{"compound": "CH₃OH* → CH₃O* + H* on Cp-precovered Ru(0001) (1.3 Cp/nm²)", "system": "surface cell area 1.59 nm²", "method": "rev-vdW-DF2", "oxygen-hydrogen distance in the activated complex (bond being broken) [Å]": 1.41, "magnitude of the imaginary vibrational wavenumber at the saddle point, slab kept rigid [cm⁻¹]": 1169, "Bader charge on the adsorbate in the transition state (net) [e]": -0.40, "ΔZPE‡ (forward) [eV]": -0.23}
{"compound": "the reaction HCOOH* → HCOO* + H* on Rh(211) precovered with 5.6 Cl per nm²", "system": "1.07 nm² cell", "method": "rev-vdW-DF2", "oxygen-hydrogen distance in the activated complex (bond being broken) [Å]": 1.62, "magnitude of the imaginary vibrational wavenumber at the saddle point, slab kept rigid [cm⁻¹]": 266, "Bader charge on the adsorbate in the transition state (net) [e]": -0.38, "ΔZPE‡ (forward) [eV]": -0.21}
{"compound": "reaction CH₂OH* → HCHO* + H* on Si-terminated ZrSi₂(021) (axes c < a < b)", "method": "rev-vdW-DF2", "oxygen-hydrogen distance in the activated complex (bond being broken) [Å]": 1.37, "magnitude of the imaginary vibrational wavenumber at the saddle point, slab kept rigid [cm⁻¹]": 1294, "Bader charge on the adsorbate in the transition state (net) [e]": -1.08, "ΔZPE‡ (forward) [eV]": -0.20}
{"compound": "the reaction CH3OH* + F* → CH3O* + HF* on Ir(100)", "method": "rev-vdW-DF2", "oxygen-hydrogen distance in the activated complex (bond being broken) [Å]": 2.36, "H–F distance in the transition state, forming bond [Å]": 0.95, "magnitude of the imaginary vibrational wavenumber at the saddle point, slab kept rigid [cm⁻¹]": 191, "Bader charge on the adsorbate in the transition state (net) [e]": -0.43}